At the PBEsol level, a thin (10-10)-oriented layer of PtSn (approximately 7 Å thick, with Ge on the outermost Sn sites) (remark: doubtful) shows a work function Φ of 4.61 eV. At the r2SCAN level, the (11-20) surface of ilmenite NaBiO3 (space group R-3) (5.6 Å film) shows a nearest-neighbor distance averaged over all atoms of 2.083 angstrom, a vertical distance between the film's topmost and bottommost nuclei of 5.097 angstrom and a shortest interatomic distance of 1.961 angstrom. At the r²SCAN+D3(BJ) level, a nanosheet of InGaSe2 (space group P-3m1, trigonal) (number of layers: 2) shows an energy of cleavage of 0.25 J/m^2. According to optB88-vdW, a neutral Sn vacancy (VSn) in a sheet of SnSb2Te4 (28 atoms per supercell, pure elements as reference) (remark: doubtful: it includes the strain energy of another functional's geometry) has an E_f of 1.37 eV. According to PBEsol, BaSrZrSnO6 (space group I4/mmm) has a ΔHf of -2.83 eV per atom. At the PW91 level, Mg2SnP2 (space group P-4m2, tetragonal) shows an electronic DOS in a window of about ±0.4 eV centered on the Fermi energy of 0.429 states/eV per atom. According to SevenNet-l3i5+D3(BJ) (machine-learned potential), the (110) surface of zinc-blende GaAs (space group F-43m) (12.1 Å film) has an E_surf of 0.80 J/m^2. In the lab, it shows a surface energy of 0.76 J/m² (single crystal, (110) face, double cantilever beam). According to WC, a neutral Si-on-Ge antisite in Ge3Si3N8 (space group P-6) (28-atom cell, from the pure elements) (remark: doubtful: it includes the strain energy of another functional's geometry) has an E_f of -2.48 eV. At the PET-OMAD-S+D3(BJ) (machine-learned potential) level, SnSSe (space group C2/m, monoclinic) shows an average volume per atom of 22.3 Å³ per atom. According to PBE, TiWNi4 (space group C2/m, monoclinic) has an average volume per atom of 12.4 Å³ per atom. According to r2SCAN, neutral H in an interstitial position (H_i) in SnSi3O8 (space group Cmmm, orthorhombic) (periodic cell with 24 atoms) has a max. displacement of host atoms of 0.214 angstrom. According to LAK, a neutral Cl vacancy (VCl) in cubic strontium dichloride (periodic cell with 24 atoms) has a total spin magnetic moment of the cell of 1 μ_B and a maximum spin magnetic moment on a single atom of 0.026 μ_B. At the r2SCAN level, InGaN2 (space group I-42d, tetragonal) shows a cell length a of 4.777 angstrom and a unit cell dimension c of 9.378 angstrom. According to r2SCAN, Hf2ZrTiO8 (space group C222) has a CBM effective mass of 0.97 m_0. According to PBE, HfZr (space group P-6m2) has a ΔHf of 0.00 eV per atom. At the r2SCAN level, the (110) surface of chalcopyrite MgSiAs2 (space group I-42d) (4.2 Å film) shows a conduction band minimum below the vacuum level of 4.22 eV.